Computed values

| Compound | Space group | Functional | Remark | Harmonic mean of the directional hole effective masses [m_e] |
|---|---|---|---|---|
| ordered Ba0.5Sr0.5In2O4 | Pm, #6 | AK13 | - | 1.750 |
| Mg5ZnS3Se3 | R3, #146 | DFT-r2SCAN | - | 0.700 |
| SnSi6C7 | R3m, #160 | GFN1-xTB (tight binding) | - | 1.599 |
| Rb3TlSi2Se6 | P1, #1 | DFT-PBEsol | doubtful | 1.246 |
| CaAsS3 | R-3, #148 | SCAN | - | 1.755 |
| Li3AgBr2 | I4/mmm | DFT-r2SCAN | - | 0.065 |
| SbAs3N4O4 | P1, #1 | DFT (LDA) | - | 1.883 |
| ordered LiMg0.5Zn0.5Sb | P-4m2, #115 | DFT-r2SCAN | - | 0.202 |
| Al3PAsSb | P3m1, #156 | DFT-r2SCAN | - | 0.307 |
| ordered Ga0.625Al0.375Sb | Amm2, #38 | DFT (LDA) | - | 0.062 |
| YCd2AsO6 | R3, #146 | DFT-r2SCAN | - | 2.797 |
| Ba2TeI2 | R-3m, #166 | AK13 | - | 1.442 |